DFT results

formula  case  method  remark  specific resistance added to the clean boundary's [fΩ m²]  specific resistance [fΩ m²]  mean electron reflection probability [%]  Landauer conductance per area [×10¹⁵ S/m²]
Zn at the symmetric Σ7 (21-30)[0001] tilt GB in hexagonal close-packed Ru  sitting substitutionally on Ru positions, solute excess counted as 1.64 solute atoms per nm²  PBEsol + Landauer transport  the same calculation in r2SCAN missed its lab check on pure metals' clean boundaries; may not be converged  0.133  0.713  51.0  0.7151